Calculated properties

Crystal, Symmetry, Case, Functional, Remark, Result
KCoCl3, -, "(10-10)-oriented film, about 12 Å thick (on the ordered crystal's own axes), with Rb for the outermost K", HSE06, -, largest spin moment on one atom 2.668 μB
monoclinic SrY4Se5, C2/m, -, r²SCAN, -, density of states within about 0.2 eV of the Fermi level 0.396 states/eV per atom
orthorhombic V2O5, Pmmn, "Ge_{O} (1-fold site), 1 in 20", PBEsol, doubtful, substitution energy 2.45 eV
FeRh2Ge, -, "(100)-oriented film, about 8 Å thick (on the ordered crystal's own axes)", HSE06, -, calculated band gap 0.00 eV
trigonal Hf2S, P-3m1, "(11-20) surface, 8.5 Å film", r2SCAN+SOC, -, density of states within about 0.2 eV of the Fermi level 0.514 states/eV per atom
Ga-III, I4/mmm, "(1 1 0) surface, 14.0 Å film", r²SCAN, doubtful, density of states within about 0.2 eV of the Fermi level 0.409 states/eV per atom
rhombohedral KRhSe2, R3m, "(11-20) surface, 7.7 Å film", r2SCAN+D3(BJ), -, surface energy 0.87 J/m²
monoclinic NbV6Mo2, C2/m, "(1 0 0) surface, 9.1 Å film", PBEsol, -, work function 4.08 eV
tetragonal BaCoGa6, P4/mmm, "Zn_{Ga} (next to 5 Ga), 8.33% Zn", vdW-DF-cx, -, density of states within about 0.4 eV of the Fermi level 0.526 states/eV per atom
ZrPbO4, I41/a, "(110) surface, 5.5 Å film", WC, doubtful: it includes the strain energy of another functional's geometry, surface energy 1.37 J/m²
Sc2S, P63/mmc, "(10-10) surface, 14.8 Å film", r²SCAN, -, mean distance to the nearest neighbour 2.584 Å; distance between the film's outermost nuclei 13.44 Å; shortest distance between two atoms 2.484 Å
hexagonal Y2Fe3Si, P63/mmc, -, r²SCAN, -, density of states within about 0.4 eV of the Fermi level 0.820 states/eV per atom; spin polarisation near the Fermi level -63.36 %; largest spin moment on one atom 2.628 μB